{"formula": "B diffusion along the (11-22)[1-100] symmetric tilt grain boundary in hcp Ru", "xc": "RPBE", "remark": "the same calculation in r2SCAN missed its lab check", "activation energy including any defect formation (along [1-100]) [eV]": 2.75, "activation energy including any defect formation (along [11-2-3]) [eV]": 2.11, "activation energy in the easiest direction minus the bulk's [eV]": 0.44, "activation energy in the easiest direction minus the bulk's, plus the segregation energy [eV]": -0.97}
{"formula": "Cl diffusion along the Σ7 (321)[-111] symmetric tilt grain boundary in bcc Mo", "xc": "RPBE", "remark": "the same calculation in r2SCAN missed its lab check", "activation energy including any defect formation (along [-111]) [eV]": 0.58, "activation energy including any defect formation (along [1-45]) [eV]": 2.87, "activation energy in the easiest direction minus the bulk's [eV]": -2.42, "activation energy in the easiest direction minus the bulk's, plus the segregation energy [eV]": -4.27}
{"formula": "Ru migration along the Σ5 (210)[001] symmetric tilt grain boundary in fcc Rh", "xc": "RPBE", "remark": "the same calculation in r2SCAN missed its lab check", "activation energy including any defect formation (along [001]) [eV]": 1.97, "activation energy including any defect formation (along [1-20]) [eV]": 2.14}
{"formula": "Sn diffusion along the Σ11 (113)[1-10] symmetric tilt grain boundary in fcc Ir", "xc": "DFT (PBEsol)", "remark": "the same calculation in r2SCAN missed its lab check", "activation energy including any defect formation (along [1-10]) [eV]": 2.78, "activation energy including any defect formation (along [33-2]) [eV]": 3.85, "activation energy in the easiest direction minus the bulk's [eV]": -1.43, "activation energy in the easiest direction minus the bulk's, plus the segregation energy [eV]": -1.90}